compound	space group	system	method	lowest Γ-point phonon frequency excluding acoustic modes (imaginary reported as negative) [1/cm]
palladium silicide	P-62m	-	DFT (r2SCAN)	38.92
AuGaF<sub>4</sub>	Cmmm	-	PET-MAD-S 1.6+D3(BJ) (machine-learned potential)	15.54
niobium phosphide	P-6m2	-1.5% biaxial strain in the (10-10) plane	DFT (PBEsol)	362.9
Mg<sub>2</sub>CdZn<sub>3</sub>O<sub>6</sub>	Cm	-0.75% uniaxial strain along [001]	DFT (PBEsol)	59.99